Calculated properties

Q: What does HSE06 give for tetragonal SrAuSn2Si (space group No. 107) (remark: without LO-TO splitting)?
A: The highest phonon wavenumber at q = 0 (without LO–TO splitting) is 327 cm-1.

Q: What does MACE-MPA-0 (machine-learned potential) give for SrAlGaB2O7 (space group R3) (-3% biaxial strain in the (0001) plane) (remark: without LO-TO splitting)?
A: The highest phonon wavenumber at q = 0 (without LO–TO splitting) is 1273 cm-1.

Task: estimate the r2SCAN result for tetragonal ordered HgSe0.5Te0.5 (space group No. 122) (remark: without LO-TO splitting).
Answer: highest phonon wavenumber at q = 0 (without LO–TO splitting) 162 cm-1

Q: What does PBEsol give for orthorhombic Sr2GeO4 (space group No. 40) ((010)-plane biaxial strain: -1%) (remark: without LO-TO splitting)?
A: The highest phonon wavenumber at q = 0 (without LO–TO splitting) is 732 cm-1.

Task: estimate the PBEsol result for monoclinic Ni2Pt2Al (space group No. 12) (remark: without LO-TO splitting).
Answer: highest phonon wavenumber at q = 0 (without LO–TO splitting) 323 cm-1

Q: What does r2SCAN give for Ga7AlN5As3 (space group P3m1) (-1.5% biaxial strain in the (0001) plane) (remark: without LO-TO splitting)?
A: The highest phonon wavenumber at q = 0 (without LO–TO splitting) is 625 cm-1.

Task: estimate the PBEsol result for rhombohedral AgCd2Ga (space group No. 160) (remark: without LO-TO splitting).
Answer: highest phonon wavenumber at q = 0 (without LO–TO splitting) 172 cm-1

Q: What does r2SCAN give for Zn2SSe (space group P-4m2) (+0.8% biaxial strain in the (001) plane) (remark: without LO-TO splitting)?
A: The highest phonon wavenumber at q = 0 (without LO–TO splitting) is 314 cm-1.

Task: estimate the PBEsol result for orthorhombic Ti4NiAg (space group No. 65) (keeping the Ti4PdAg lattice) (remark: without LO-TO splitting).
Answer: highest phonon wavenumber at q = 0 (without LO–TO splitting) 295 cm-1

Q: What does SevenNet-0 (machine-learned potential) give for tetragonal IrNiCu (space group No. 107) (remark: without LO-TO splitting)?
A: The highest phonon wavenumber at q = 0 (without LO–TO splitting) is 245 cm-1.

Q: What does PBEsol give for orthorhombic KHfF5 (space group No. 71) (remark: without LO-TO splitting)?
A: The highest phonon wavenumber at q = 0 (without LO–TO splitting) is 612 cm-1.

Task: estimate the MACE-MPA-0 (machine-learned potential) result for TaNb6Au (space group Pm-3) (remark: without LO-TO splitting).
Answer: highest phonon wavenumber at q = 0 (without LO–TO splitting) 188 cm-1